[r2SCAN+rVV10] InZr2Te4 (space group P-3m1) (remark: with spin-orbit coupling): formation energy ΔE_cp relative to the most competing phases = 43 meV per atom
[r²SCAN] Ti3Bi (space group Cmcm) (remark: with spin-orbit coupling): formation energy ΔE_cp relative to the most competing phases = 42 meV per atom
[HSEsol] Ca8Y7Bi8AlSe32 (space group Cm, #8) (remark: with spin-orbit coupling): formation energy ΔE_cp relative to the most competing phases = 48 meV per atom
[r2SCAN+D4] SiS (space group Cmcm, #63): formation energy ΔE_cp relative to the most competing phases = 580 meV per atom
[r2SCAN+rVV10] SrNi4Bi12 (space group Im-3) (remark: with spin-orbit coupling): formation energy ΔE_cp relative to the most competing phases = 56 meV per atom
[r²SCAN] Pb15HfZr16O48 (space group Cm, #8) (remark: with spin-orbit coupling): formation energy ΔE_cp relative to the most competing phases = 117 meV per atom
[r²SCAN] PbTi2SnO6 (space group Amm2, #38) (remark: with spin-orbit coupling): formation energy ΔE_cp relative to the most competing phases = 60 meV per atom
[HSE] Ba8W7N24Se (space group P1, #1): formation energy ΔE_cp relative to the most competing phases = 218 meV per atom